Calculated properties

crystal, space group, case, theory, remark, orientationally averaged effective hole mass (harmonic average) [m₀]
Ge₂SSe, -, sheet, DFT (PBE), -, 0.124
BaPbHfZrO6, Pmmm, -2% uniaxial strain along [010], rSCAN, doubtful, 1.528